- HZO [I4₁md]: r²SCAN hole Frohlich coupling 3.44, hole polaron binding 298 meV, hole polaron mass 4.2 m_e, mean longitudinal polar phonon 83 meV
- scandium(III) sulfide [Fddd], at 600 K: r²SCAN frequency below which heat is carried (50%) 63 cm-1, frequency below which heat is carried (90%) 153 cm-1
- ZnSb2 [P21/c]: r²SCAN + spin-orbit coupling (remark: The undoped crystal's own electrons and holes change the coefficient by 10 μV/K or more up to 10¹⁸ per cm³ at 600 K and up to 10¹⁹ at 900 K, and the second set's often at heavier doping and lower temperature too. Those values hang on the gap, and on giving electrons and holes the same relaxation time. r2SCAN usually makes a gap too narrow. HSE06 gives these bands a gap of 0.80 eV) undoped conductivity over relaxation time (third, 300 K) 2.3e-05 ×10¹⁸ per Ω m s, undoped conductivity over relaxation time (third, 600 K) 0.0090 ×10¹⁸ per Ω m s, undoped conductivity over relaxation time (third, 900 K) 0.085 ×10¹⁸ per Ω m s
- langasite-type BTGS: r²SCAN (remark: signs depend on the cell's orientation) second-harmonic coefficient (d11) -1.09 pm/V
- Bi₃CoO₇ [Ama2], at 300 K: r²SCAN+U frequency below which heat is carried (50%) 43 cm-1, frequency below which heat is carried (90%) 181 cm-1
- In₂Li₂S₆Si [Cc], p-type carriers: HSE06 + spin-orbit coupling Seebeck coefficient at 600 K (doping 1e+18 per cm³) 693 μV/K, Seebeck coefficient at 600 K (doping 1e+19 per cm³) 495 μV/K, Seebeck coefficient at 600 K (doping 1e+20 per cm³) 302 μV/K, Seebeck coefficient at 600 K (doping 1e+21 per cm³) 132 μV/K
- scandium(III) selenide [P2₁/m], at 300 K: r²SCAN+rVV10 frequency below which heat is carried (50%) 43 cm-1, frequency below which heat is carried (90%) 122 cm-1
- Zn4Se3S [R3m], electrons: HSE06 + spin-orbit coupling Seebeck coefficient at 300 K (doping 1e+18 per cm³) -256 μV/K, Seebeck coefficient at 300 K (doping 1e+19 per cm³) -95 μV/K, Seebeck coefficient at 300 K (doping 1e+20 per cm³) -25 μV/K
- SrCaSn [Pnma]: r²SCAN + spin-orbit coupling (remark: The undoped crystal's own electrons and holes change the coefficient by 10 μV/K or more up to 10¹⁸ per cm³ at 600 K and up to 10¹⁹ at 900 K, and the second set's often at heavier doping and lower temperature too. Those values, of which some even have their sign reversed, hang on the gap, and on giving electrons and holes the same relaxation time. r2SCAN usually makes a gap too narrow. HSE06 gives these bands a gap of 0.64 eV) undoped carriers of each sign (300 K) 2.5e+14 per cm³, undoped carriers of each sign (600 K) 1.9e+17 per cm³, undoped carriers of each sign (900 K) 3e+18 per cm³
- In₂PtSr [Cmcm]: PBEsol + spin-orbit coupling highest phonon energy 21 meV
- BaGeO₉Si₃ [P6̄c2]: r²SCAN (remark: signs depend on the cell's orientation) Pockels coefficient (r22) -1.14 pm/V
- O₆PdSr₂Ti [I4/m], conduction-band electrons: HSE06 + spin-orbit coupling highest power factor over relaxation time (300 K) 25 ×10¹⁰ W/(m K² s), highest power factor over relaxation time (600 K) 61 ×10¹⁰ W/(m K² s), highest power factor over relaxation time (900 K) 93 ×10¹⁰ W/(m K² s)
- La2ZnTi2O8 [P-4m2]: r²SCAN vibrational free energy (50 K) 62 meV/atom, vibrational free energy (100 K) 60 meV/atom, vibrational free energy (200 K) 50 meV/atom, vibrational free energy (298 K) 33 meV/atom, vibrational free energy (600 K) -58 meV/atom, vibrational free energy (1000 K) -235 meV/atom
- Cl₂SiY₂ [P3̄m1], at 600 K: r²SCAN+rVV10 lattice thermal conductivity (a) 5.2 W/(m K), lattice thermal conductivity (b) 5.2 W/(m K), lattice thermal conductivity (c) 0.64 W/(m K)
- Ba2ScInS5 [Cmc21]: r²SCAN+rVV10 and r²SCAN elastic constant (C44) 26.0 GPa, elastic constant (C55) 35.7 GPa, elastic constant (C66) 30.9 GPa
- Li7NbO6 [R3]: r²SCAN (remark: signs depend on the cell's orientation) ions' part of the Pockels coefficient (r22) 0.57 pm/V, ions' part of the Pockels coefficient (r33) 0.76 pm/V, ions' part of the Pockels coefficient (r51) 0.45 pm/V, ions' part of the Pockels coefficient (r41) -0.23 pm/V, ions' part of the Pockels coefficient (r11) 0.03 pm/V, ions' part of the Pockels coefficient (r13) 0.06 pm/V